First-principles data

* CsCuNdTe3 [#63]: r²SCAN optical transmission window width above the lowest-energy plasmon 0.00 eV, spectral width of the hyperbolic region 0.61 eV, chroma C* 12, L* colour parameter 52, CIELAB red–green component -1, yellowness (b*) -12
* CaNiH3 [Pm-3m]: r²SCAN optical transmission window width above the lowest-energy plasmon 0.12 eV, spectral width of the hyperbolic region 0.00 eV, chroma C* 17, L* colour parameter 44, CIELAB red–green component 6, yellowness (b*) -16